We ran r²SCAN+rVV10 on Al4 F30 In4 Ni1 Zn1 (space group P-1, no. 2) and found that its decomposition energy (negative if stable) is 17 meV/atom and its cohesive energy per atom is 4.57 eV per atom.

When Ba1 Pb1 S2 (space group P2_1/c, no. 14) is calculated with DFT (r2SCAN), the shear modulus is 15 GPa and the elastic modulus is 40 GPa.